crystal  system  method  remark  s contribution to the local spin moment in the PAW sphere [electrons]  p-electron spin moment of the atom within its PAW sphere [electrons]  d component of the site-projected spin magnetisation (PAW sphere) [electrons]
low-density a-InGaZnO$_4$ model with ρ = 4.75 g·cm⁻³  Zn atom (neighbours O at 1.86, 1.95, 2.00 and 2.18 Å; nearest metal Ga at 2.86 Å; 4.53 Å from the defect) at interstitial H (charge 0; as H on metal; nearest metals Zn at 1.6 Å, In at 2.1 Å, Zn at 3.2 Å, In at 3.5 Å and Ga at 3.6 Å)  LAK on r2SCAN geometries  a learned potential made the glass; the structure isn't a minimum in HSE06; this form is never the stable one in HSE06  -0.001  0.001  0.011